First-principles data

* Ga₂O₃ (amorphous), random O atom, pristine structure: r2SCAN with a full core hole (remark: such values missed their lab check; a learned potential made the glass) O K-edge onset for O bonded to 4 Ga (σ = 0.25 Mb, 1 eV broadening, calibrated to expt. ZnO peak, avg. of 5 sites) 532.86 eV, center of gravity of the O K-edge absorption from 528 to 548 eV (mean of 64 sites, 1 eV broadening, energy scale calibrated to the measured ZnO peak) 538.93 eV, O K-edge absorption centroid (528–548 eV, 1 eV broadening, calibrated to the measured ZnO peak, minimum over 64 sites) 538.25 eV, O K-edge absorption centroid (528–548 eV, 1 eV broadening, calibrated to the measured ZnO peak, maximum over 64 sites) 539.37 eV, 1σ scatter in the centre of gravity of the oxygen K-edge absorption among 64 sites 0.23 eV, E_centroid (O K-edge XAS, 528–548 eV, 1 eV broadening, calibrated to expt. ZnO peak, avg. of the 3 sites bonded to 2 Ga) 538.41 eV